3C-SiC (space group F-43m), Mo on Si's site, 3C polytype, charge +1, spin 1/2, about D2d symmetry, nucleus: C with 4 Si at 1.88 to 1.89 Å, 3.63 Å from the atom with the most spin, mean of 4 alike by HSE06 => isotropic ¹³C hyperfine coupling constant -0.78 MHz, ¹³C anisotropic hyperfine parameter b (A∥ = a + 2b) 0.24 MHz, local spin population from Voronoi analysis 0.000 electrons, p-projected spin magnetization within the atom's PAW sphere -0.001 electrons